| Compound | Symmetry | System | Method | Remark | Result |
|---|---|---|---|---|---|
| (0001) surface of β-Si3N4 bearing 6.0 NH2 and 6.0 NH per square nanometer | - | band of the antisymmetric Si-N stretch of NH bonded to two Si (mixed with the bend of NH bonded to two Si; motion of the slab's own bonds; 9 modes per cell), A_cell = 1.5 nm² | r2SCAN+rVV10 | not checked against measurements | infrared intensity I⊥ (per cell, field perpendicular to the surface plane) 35 km/mol |
| low-density a-InGaZnO4 (ρ = 4.75 g/cm³) | - | O atom (bonded to 1 In and 2 Ga; 3.82 Å from the defect) at interstitial H (charge -1; as H on metal; nearest metals In at 1.7 Å, Zn at 2.8 Å, Ga at 3.6 Å and Ga at 3.8 Å) | HSE06 on r2SCAN geometries | such values missed their lab check; a learned potential made the glass; usually not the lowest form at this charge | oxygen-17 quadrupolar coupling C_Q 4.14 MHz |
| C on a Si site at the Σ5 (310)[001] symmetric tilt grain boundary of CaF2-type CoSi2 | - | 1 solute atom per 0.89 nm² | RPBE | not checked against measurements; the host has moments that may be an artifact; the fracture surfaces are metastable | solute-induced change in the work of separation per solute atom in the Rice-Wang model, lowest-energy site on either fracture surface (negative = embrittling) -0.30 eV |
| AlH2* → AlH* + H* step on the Al-terminated γ-TiAl(110) slab | - | - | RPBE//rev-vdW-DF2 | no saddle was found on the path | maximum energy along the proposed reaction path, relative to the adsorbed reactant 0.12 eV |
| amorphous SiO2 with 4.1 OH per nm² | - | reaction O-H* + HfCl4 → O-HfCl3* + HCl at a full inhibitor layer of benzotriazole (bound by benzotriazole + OH* → C6H4N3* + H2O; 2.1 per nm²), 1.45 nm² cell | HSE06-D3(BJ)//r2SCAN+rVV10 | not checked against measurements; one patch of a glass that a learned potential made; the slab has a lower form | apparent activation energy relative to the separated reactants -0.33 eV; ETS − EIS, with the adsorbed state as initial state (IS) 0.85 eV; shift of the transition-state energy by the inhibitor, inhibited less uninhibited surface, each at its best site 0.40 eV; reaction energy with the products still adsorbed, referenced to the separated reactants -0.39 eV; reaction energy between isolated reactants and isolated products -0.24 eV |
| organosilicate glass (SiCOH) with CH3/Si = 2/3 (Si27C18O45H54 model) | - | one Ne atom, closest guest–host pair Ne···H at 2.09 Å, in one cell's bottleneck centred 1.88 Å from the nearest atom of the glass without the guest | r2SCAN+rVV10 | not checked against measurements; the glass is a bond-switching model | overall permeation barrier along the optimal minimum-energy path (MEP) through the glass, referenced to the isolated gas species 0.20 eV; percolation barrier for diffusion through the glass, measured from the deepest site 0.34 eV; zero-point vibrational energy correction to the permeation barrier height 0.02 eV |
| bare Si(100) in the p(2×2) buckled-dimer reconstruction | - | Ga atom (in C4H10Ga; bonded to 2 C, and to Si of the surface) of reacted GaEt3 (split into C4H10Ga (on Si) and C2H5 (on Si)), areal coverage of 0.85 per square nanometer | PBEsol ΔSCF on r2SCAN+rVV10 geometries | not checked against measurements; other products may be lower | core-level Ga 2p3/2 binding-energy shift (relative to Ga bonded to 3 C in gaseous GaEt3) -0.97 eV |
| MoSi2 | I4/mmm | Ge on Si's site | LAK + defect scattering theory | not checked against measurements; only the initial slope, as a whole at.% may add far less | Tr(Δρ0)/(3c) (c → 0) 0.146 μΩ cm per at.% |
| reaction of Pt(CH2CHCH2)2 with HCl to form Pt(CH2CHCH2)Cl and CH3CHCH2 in the gas phase | - | - | ωB97X-D3(BJ) | - | first reactant's reacting Pt–C bond length 2.11 angstrom; Pt–C Mayer bond order in the first reactant (reacting bond) 1.77; Hirshfeld partial charge on the Pt atom of the first reactant 0.27 e; reacting H-Cl bond distance in reactant 2 1.28 angstrom; H-Cl Mayer BO (reacting bond, reactant 2) 0.99 |
| (100) face of TiC with no adsorbed species | - | recoil ejection of C from the surface, outward normal impulse on an outermost carbon atom bound to the surface via 5 titanium neighbors, 0.75 nm² simulation cell at 0 K | RPBE on r2SCAN geometries | not checked against measurements | single-point removal energy of neutral C with no geometry optimization 8.42 eV |
| reaction Ru(acac)2(CO)2* + O* → Ru(acac)2(CO)* + CO2* on Ru(0001) | - | acac: acetylacetonate | rev-vdW-DF2 | this method missed its lab check; only an estimate, as no saddle converged | ΔE‡ from the separately adsorbed reactants 1.18 eV |
| NF3 on bare, buckled-dimer Si0.5Ge0.5(100) with p(2×2) periodicity | - | coverage 0.82 per nm², reacted: split into NF (on Ge and Si), F (on Si) and F (on Ge), 2 F-N bonds opened | r2SCAN+rVV10 | this method missed its lab check; one random arrangement of the alloy; other products may be lower | adsorption energy with surface reaction, referenced to the gas-phase molecule (exothermic negative) -7.80 eV |